Relaxed structures from a DFT study of the reaction Co* + Ga(CH3)3(g) → [1 Ga in Co's place, with 1 CH3 adsorbed]* + Co(CH3)2(g) at a top Co atom (originally bonded to 5 O) on bare CoO(100)

They can include metastable forms and reference structures, such as a clean host or a free molecule. Learned potentials proposed many of the starting structures, and made any amorphous part.

A slab (CCo63GaH3O64, net moment 3 μB), relaxed in r2SCAN+rVV10 with the first 32 atoms held:
132
Lattice="11.9444 0 0 2.9861 11.9028 0 0 0 25" pbc="T T F"
Co 1.493 1.45 6.023
Co 4.479 1.45 6.024
Co 7.465 1.45 6.023
Co 10.451 1.45 6.024
O 2.986 2.96 6
O 5.972 2.96 6
O 8.958 2.96 6
O 11.944 2.96 6
Co 1.493 4.425 6.023
Co 4.479 4.425 6.024
Co 7.465 4.425 6.024
Co 10.452 4.425 6.024
O 2.986 5.935 6
O 5.972 5.935 6
O 8.958 5.935 6
O 11.944 5.935 6
Co 4.479 7.401 6.023
Co 7.465 7.401 6.024
Co 10.451 7.401 6.024
Co 13.438 7.401 6.024
O 2.986 8.911 6
O 5.972 8.911 6
O 8.958 8.911 6
O 11.944 8.911 6
Co 4.479 10.377 6.023
Co 7.465 10.377 6.024
Co 10.451 10.377 6.023
Co 13.438 10.377 6.024
O 2.986 11.887 6
O 5.972 11.887 6
O 8.958 11.887 6
O 11.944 11.887 6
Co 2.986 0.023 8.098
Co 5.972 0.022 8.099
Co 8.959 0.024 8.099
Co 11.944 0.023 8.099
O 1.493 1.515 8.12
O 4.48 1.513 8.12
O 7.464 1.516 8.122
O 10.452 1.517 8.123
Co 2.986 2.999 8.096
Co 5.971 3 8.101
Co 8.958 2.999 8.099
Co 11.945 3 8.101
O 1.487 4.484 8.117
O 4.484 4.483 8.117
O 7.467 4.49 8.121
O 10.45 4.491 8.121
Co 2.986 5.976 8.097
Co 5.973 5.974 8.097
Co 8.958 5.974 8.101
Co 11.944 5.975 8.097
O 4.487 7.469 8.116
O 7.469 7.465 8.121
O 10.448 7.465 8.12
O 13.43 7.469 8.115
Co 2.986 8.948 8.096
Co 5.969 8.947 8.103
Co 11.948 8.947 8.103
Co 8.958 8.951 8.098
O 4.48 10.442 8.118
O 7.464 10.438 8.123
O 10.453 10.439 8.123
O 13.436 10.444 8.118
O 2.986 0.026 10.209
O 5.973 0.03 10.208
O 8.959 0.027 10.208
O 11.945 0.03 10.212
Co 1.492 1.521 10.225
Co 4.48 1.521 10.224
Co 7.463 1.521 10.227
Co 10.454 1.521 10.227
O 2.986 2.996 10.205
O 5.966 3.014 10.216
O 8.959 3.004 10.211
O 11.951 3.013 10.217
Co 1.519 4.517 10.224
Co 4.453 4.517 10.224
Co 7.464 4.494 10.228
Co 10.453 4.494 10.229
O 2.986 5.988 10.183
O 5.98 5.977 10.204
O 8.958 5.976 10.216
O 11.938 5.977 10.203
Co 4.449 7.442 10.235
Co 13.467 7.442 10.234
Co 7.465 7.473 10.224
Co 10.452 7.472 10.223
O 5.959 8.941 10.216
O 11.957 8.941 10.216
O 2.986 8.965 10.196
O 8.959 8.954 10.21
Co 4.48 10.444 10.223
Co 7.462 10.445 10.225
Co 10.455 10.444 10.225
Co 13.436 10.444 10.223
Co 2.986 0.09 12.3
Co 5.973 0.094 12.301
Co 8.958 0.089 12.3
Co 11.944 0.084 12.302
O 1.49 1.558 12.328
O 4.482 1.564 12.327
O 7.465 1.56 12.325
O 10.453 1.553 12.326
Co 2.986 3.06 12.292
Co 5.966 3.071 12.298
Co 8.958 3.064 12.306
Co 11.951 3.067 12.299
O 7.461 4.531 12.335
O 10.457 4.527 12.336
O 1.545 4.573 12.306
O 4.429 4.575 12.306
Co 5.981 6.041 12.278
Co 8.958 6.044 12.311
Co 11.934 6.039 12.277
O 4.424 7.446 12.312
O 13.493 7.443 12.311
O 7.46 7.514 12.329
O 10.456 7.512 12.329
Co 2.986 9.014 12.275
Co 5.975 9.017 12.294
Co 8.958 9.023 12.302
Co 11.94 9.015 12.294
O 4.484 10.471 12.327
O 7.466 10.487 12.324
O 10.451 10.485 12.324
O 13.432 10.468 12.326
Ga 2.984 6.029 12.794
C 2.984 6.019 14.763
H 2.076 5.548 15.145
H 3.846 5.468 15.145
H 3.03 7.041 15.145
